Computed values

compound	space group	method	result
CuAl2-type iron hemiboride (101) surface	-	r2SCAN	surface energy 2.63 J/m2
Co2Sb3As	P21	HSE06	calculated band gap 0.00 eV
Cs2HfO3	Cmcm	r2SCAN	volume 21.5 Å³/atom
La2Au (112) surface	Pnma	PBEsol	surface energy 0.95 J/m2